DFT results

LDA gives the (0001) face of corundum-type Ti₂O₃ (9.3 Å thick) (remark: doubtful: it includes the strain energy of another functional's geometry) a specific surface energy of 2.00 J m-2.
SevenNet-l3i5 (machine-learned potential) predicts that the (100) face of monoclinic GaAlO₃ (11.8 Å thick) has a specific surface energy of 0.65 J m-2.
MACE-MPA-0 (machine-learned potential) gives the (001) face of reidite (ZrSiO₄) (10.5 Å thick) a specific surface energy of 0.82 J m-2.
GGA-PBE predicts that the (11-20) surface of TiNbAlC in P-3m1 (4.6 Å film) (remark: doubtful: it includes the strain energy of another functional's geometry) has a specific surface energy of 2.53 J m-2.
RPBE predicts that the (112̄0) face of bismuth ruthenium oxide (BiRuO₃) in No. 161 (8.7 Å thick) (remark: doubtful: it includes the strain energy of another functional's geometry) has a specific surface energy of 0.74 J m-2.
optB88-vdW predicts that the (110) face of WGeSi in No. 107 (11.6 Å thick) has a specific surface energy of 2.05 J m-2.
MACE-MPA-0 (machine-learned potential) gives the (010) face of gallium aluminum antimonide (GaAl₂Sb₃) in No. 8 (13.0 Å thick) a specific surface energy of 0.50 J m-2.
r²SCAN gives the (010) surface of In3AlGaN2As3 in Cm (3.9 Å film) (remark: doubtful: it includes the strain energy of another functional's geometry) a specific surface energy of 0.43 J m-2.
BLYP gives the (010) face of ordered Zr₀.₅Ti₀.₅Si in No. 26 (5.1 Å thick) (remark: doubtful: it includes the strain energy of another functional's geometry) a specific surface energy of 1.73 J m-2.
GGA-PBEsol predicts that the (100) face of lithium gallium aluminum oxide (Li₃GaAl₂O₆) in No. 12 (8.7 Å thick) has a specific surface energy of 2.09 J m-2.
LDA gives the (10-10) surface of HfN in P63/mmc (5.5 Å film) (remark: doubtful: it includes the strain energy of another functional's geometry) a specific surface energy of 2.44 J m-2.
r2SCAN+SOC predicts that the (001) face of Pt in No. 225 (9.9 Å thick) has a specific surface energy of 2.10 J m-2. Measurements on Pt (Fm-3m) find a mean surface energy of 2.28 J/m² (polycrystal).